Simulation summary

formula; symmetry; method; Drude plasma frequency [eV]
tetragonal Hg8In; I4/mmm, #139; r2SCAN, from the optical spectrum; 6.85
orthorhombic Sc4TeS2; Cmcm, #63; r2SCAN+rVV10, from the optical spectrum; 2.38